Computed values

compound; space group; functional; remark; formation energy referenced to the Pmm2 phases of Ga₅ScN₆ and In₅ScN₆ [meV per atom]
orthorhombic In₃Ga₂ScN₆; Pmm2; BLYP; doubtful: it includes the strain energy of another functional's geometry; 27.59